SrZnPdF6 (P312), (0001) surface, ending in half a plane of ZnPd over 3 F by r2SCAN meta-GGA => perpendicular relaxation of the outermost zinc atoms away from the slab's central plane -0.84 Å, perpendicular relaxation of the outermost palladium atoms away from the slab's central plane -0.97 Å
FeTaO4 (P2/c), (011) surface, ending in O over Fe by r2SCAN+U => perpendicular relaxation of the outermost oxygen atoms away from the slab's central plane -0.07 Å
V₂Te₂O₉ (Fdd2, No. 43), (010)-oriented surface, O-terminated, with O and V beneath by r2SCAN meta-GGA => perpendicular relaxation of the outermost oxygen atoms away from the slab's central plane 0.57 Å
cubic zirconia, (211)-oriented surface, terminated by O (out of ZrO₂), with ZrO (out of ZrO₂) and ZrO₂ beneath by r2SCAN meta-GGA => perpendicular relaxation of the outermost oxygen atoms away from the slab's central plane 0.02 Å
bismuth oxysulfide (Bi₂O₂S) (Pnnm, No. 58), (010)-oriented surface, terminated by half a plane of S, with Bi beneath by r2SCAN meta-GGA => perpendicular relaxation of the outermost sulfur atoms away from the slab's central plane -0.32 Å
Cu₂PtO₅ (C2/c, No. 15), (001)-oriented surface, terminated by half a plane of O, with half a plane of Pt, half a plane of O and O beneath by r2SCAN meta-GGA => perpendicular relaxation of the outermost oxygen atoms away from the slab's central plane -0.33 Å
Gd₂Au₂Sn (P4/mbm, No. 127), (110)-oriented surface, terminated by half a plane of Sn, with Gd beneath by r2SCAN meta-GGA => perpendicular relaxation of the outermost tin atoms away from the slab's central plane -0.29 Å
PtPb₃Bi (P4₂/mnm, No. 136), (110)-oriented surface, Bi-terminated, with 4 Pb beneath by r2SCAN+rVV10 => perpendicular relaxation of the outermost bismuth atoms away from the slab's central plane -0.06 Å
(H₃O)CdCl₃ (Pnma, No. 62), (001)-oriented surface, H-terminated, with O beneath by r2SCAN+rVV10 => perpendicular relaxation of the outermost hydrogen atoms away from the slab's central plane -1.25 Å
TiSnO₃ (P2₁/m, No. 11), (011)-oriented surface, Sn-terminated, with O beneath by r2SCAN+rVV10 => perpendicular relaxation of the outermost tin atoms away from the slab's central plane -0.02 Å
BaMn3(P2O7)2 (P21/c), (10-1) surface, ending in half a plane of O over Mn, half a plane of O, half a plane of O, P, half a plane of O and O by r2SCAN+U => perpendicular relaxation of the outermost oxygen atoms away from the slab's central plane 0.08 Å
L12 ZrPt₃ (Pm3̄m, No. 221), (110)-oriented surface, terminated by half a plane of Pt, with ZrPt beneath by r2SCAN meta-GGA => perpendicular relaxation of the outermost platinum atoms away from the slab's central plane -0.14 Å